Calculated properties

With r2SCAN+rVV10, we obtain for the reaction SiH4 → SiH3* + H* (dissociative adsorption) on bare Cu(110) surface (1.08 nm² cell) a R(Si-H) in the transition-state geometry, bond broken of 1.92 Å and a lower bound on the size of the imaginary frequency along the reaction coordinate at the TS of 462 cm-1.